Calculated properties

With WC, we obtain for Sr2LaRuO6 (space group P-1) a calculated E_g of 0.21 eV.